Computed values

Au₄Si [#20] by mBEEF (remark: doubtful: it includes the strain energy of another functional's geometry) → energy of formation -0.10 eV/atom
OsNaOCl₄ [#12], two-dimensional structure, 2L by r²SCAN+D3(BJ) (remark: doubtful) → net moment 0.07 μB/atom